Computed values

r²SCAN with semicore states predicts that an O atom (bonded to 1 In, 1 Ga and 1 Zn at 1.80 to 2.10 Å) in a-InGaZnO4 cooled at a rate of 270 × 10¹² K/s (pristine, quenched model 2) (remark: such values missed their lab check; a learned potential made the glass; the sign means little, as η is near 1) has a quadrupole coupling C_Q of ¹⁷O of 4.47 MHz.